DFT results

At the r²SCAN+rVV10 level, perovskite SrHfO3 ((001) film at +2% biaxial strain, space group Pnma) (remark: not checked against measurements) shows an energy of the strained cell relative to the stress-free cell of 55.6 meV per formula unit and a ⟨σ_∥⟩ (tension positive) of 6.7 GPa.
At the r²SCAN+rVV10 level, a surface Hf atom (bonded to 6 O, and to O of the adsorbate; 1.6 Å below the adsorbate-free surface's top heavy atom; one of 2 alike) beside the adsorbed product of the step O-Hf(OMe)3* + H2O → O-Hf(OH)(OMe)2* + MeOH (earlier: Hf(OMe)4 monomer binds at O-H and loses OMe as MeOH) on (-111)-oriented monoclinic HfO2 after surface hydroxylation (2.3 × 10¹⁴ terminal and 2.3 × 10¹⁴ bridging OH groups/cm²) (coverage 0.76 per nm²) (remark: the product may have lower forms) shows a min. Hf-O bond distance of 2.01 Å, a maximum Hf–O bond length of 2.23 Å and a surface–adsorbate Hf–O bond length of 2.19 Å.
According to RPBE//rev-vdW-DF2, CH3CH2C(O)CCCHCHCH* on Mo(321) (remark: the same calculation in rev-vdW-DF2 missed its lab check) has a formation energy E_f with respect to gaseous CH4, H2O and H2 of 8.04 eV.
At the RPBE//rev-vdW-DF2 level, the reaction Hacac* → acac* + H* on Ni/Si-terminated NiSi(111) (Hacac: acetylacetone (enol), acac: acetylacetonate) (remark: not checked against measurements) shows a reaction energy relative to isolated adsorbed species, without coadsorbate interactions of -1.26 eV.
According to transition-state theory on rev-vdW-DF2//r²SCAN+rVV10, the reaction Ru(tmm)(CO)3 → Ru(tmm)(CO)2* + CO (Ru(tmm)(CO)3 = tricarbonyl(trimethylenemethane)ruthenium) at a full inhibitor layer of aniline (bound by aniline + OH* → C6H6N* + H2O; 4.5 per nm²), less one molecule per cell, on amorphous Al2O3 with 7.2 OH/nm² (1.11 nm² cell, gas at 10 Pa) (remark: not checked against measurements; from a constrained structure, not a true saddle; one patch of a glass that a learned potential made; the slab has a lower form; with estimated vibrations) has a log10[k(250 °C)/s⁻¹] for the adsorbed precursor state reacting of -21.9.
At the r²SCAN+rVV10 level, a t-ZrO2 (110) slab in vacuum (P42/nmc, 2 cation layers) (indexed on a 3.6 × 3.6 × 5.2 Å cell, in-plane lattice relaxed, with areas as cut, bare, held to its symmetry) (remark: not checked against measurements; the film left that phase as it relaxed, and what it became depends on the search) shows a lower principal in-plane strain from the bulk's lattice (positive if tensile) of -13.17 %, a higher principal in-plane strain from the bulk's lattice (positive if tensile) of -11.1 % and an energy gained by relaxing the in-plane lattice of 445.7 meV per cation.
At the r²SCAN+rVV10 level, Al- and F-doped o-ZrO2 (Pca2₁), Al on 12.5% of cation sites and F on 6.25% of anion sites (stress-free, one quasi-random Zr28Al4O60F4 cell, lowest unconstrained path found for polarization reversal in 32 formula units) (remark: the polar phase is strongly distorted; a more distorted form of the stress-free polar phase is lower) shows a V‡ per cation site of 33.84 Å3 and a calculated band gap (at the transition state) of 4.45 eV.
According to HISS, Os on Si's site in β-Si3N4 (P63/m) (net spin 1 μB at charge -1 and 0 μB at charge -2, in a metastable form at charge -2) (remark: one charge is never the lowest (negative U); a lower electronic state was found; such values missed their lab check) has a vertical emission energy for recombination of a conduction band electron with the defect in charge state -1 of 0.60 eV, a vertical excitation energy from the defect level to the CBM, initial charge state -2 of 2.18 eV, a vertical emission energy for radiative hole capture at charge state -2 of 4.44 eV and a vertical optical ionization energy, hole to the valence band, initial charge state -1 of 6.02 eV.